* gaseous AlMe2(dmae), name: (2-dimethylaminoethoxo)dimethylaluminium: CCSD(T)//ωB97X-D3(BJ) (remark: not checked against measurements) vertical ionization potential 8.82 eV, adiabatic ionization potential 8.07 eV
* gaseous SbH(NEtMe)2, name: bis(ethylmethylamido)hydridoantimony: ωB97M-V//ωB97X-D3(BJ) (remark: not checked against measurements) vertical ionization potential 7.63 eV, adiabatic ionization potential 7.12 eV
* gaseous Cr(OAc)3, name: tris(acetato)chromium: ωB97M-V//ωB97X-D3(BJ) (remark: not checked against measurements) vertical ionization potential 9.71 eV, adiabatic ionization potential 8.99 eV, electron affinity (adiabatic) 1.44 eV, VDE of the anion 3.43 eV
* gaseous AsMe2(NHtBu), name: (tert-butylamino)dimethylarsine: ωB97M-V//ωB97X-D3(BJ) (remark: not checked against measurements) vertical ionization potential 8.33 eV, adiabatic ionization potential 7.44 eV
* gaseous WCl5(OSiMe3), name: pentachloro(trimethylsiloxo)tungsten: r²SCAN-D4//ωB97X-D3(BJ) (remark: not checked against measurements) vertical ionization potential 9.69 eV, EA_v 3.11 eV, electron affinity (adiabatic) 3.42 eV, VDE of the anion 3.56 eV
* gaseous Fe(NO)2, name: dinitrosyliron: ωB97M-V//ωB97X-D3(BJ) (remark: not checked against measurements; spin-contaminated) vertical ionization potential 8.49 eV, electron affinity (adiabatic) 1.75 eV, VDE of the anion 1.80 eV
* gaseous MgCl(NEtMe), name: chloro(ethylmethylamido)magnesium: B2GP-PLYP-D3(BJ)//ωB97X-D3(BJ) (remark: not checked against measurements) vertical ionization potential 7.73 eV, adiabatic ionization potential 7.47 eV, electron affinity (adiabatic) 0.65 eV, VDE of the anion 1.48 eV
* gaseous AsH(NEt2)2, name: bis(diethylamino)arsine: B2GP-PLYP-D3(BJ)//ωB97X-D3(BJ) (remark: not checked against measurements) vertical ionization potential 7.59 eV, adiabatic ionization potential 7.08 eV
* gaseous SeCl(OtBu), name: (tert-butoxo)chloroselenium: CCSD(T)//ωB97X-D3(BJ) (remark: not checked against measurements) vertical ionization potential 8.68 eV, electron affinity (adiabatic) 1.64 eV, VDE of the anion 3.45 eV
* gaseous AsH2(NiPr2), name: (diisopropylamino)arsine: PBE0-D3(BJ)//ωB97X-D3(BJ) (remark: not checked against measurements) vertical ionization potential 7.70 eV
* gaseous Ni(OH)(hfac), name: (hexafluoroacetylacetonato)(hydroxo)nickel: ωB97M-V//ωB97X-D3(BJ) (remark: not checked against measurements; spin-contaminated) vertical ionization potential 10.16 eV